Task: estimate the r2SCAN ΔSCF on r2SCAN+rVV10 geometries result for a surface Al atom (bonded to 3 Al, and to 2 O of the adsorbate; 0.9 Å above the adsorbate-free surface's top heavy atom) beside the adsorbed product of the step MoO2Cl2 → MoOCl2* + O* on bare Al(111) (coverage 0.91 per nm²) (remark: its lab check passed, but had no case like this; the product may have lower forms).
Answer: BE(Al 2p3/2) relative to the Fermi edge with single-line experimental calibration 73.55 eV, Al 2p3/2 relative binding energy (substrate line set to zero) 0.90 eV, initial-state Al 2p3/2 chemical shift referenced to the substrate signal 0.54 eV and core-hole screening contribution to the Al 2p3/2 BE shift relative to the substrate signal 0.36 eV

Q: What does HSE06 ΔSCF on r2SCAN+rVV10 geometries give for an Al atom (bonded to H and 2 C) of gaseous hydridodimethylaluminium (AlHMe2) (isolated molecule) (remark: its lab check passed, but lacked some of these elements; its calibration, in a metal, may not carry over)?
A: The Al 2p3/2 binding energy (referenced to the vacuum level, calibrated to one measured line) is 79.76 eV.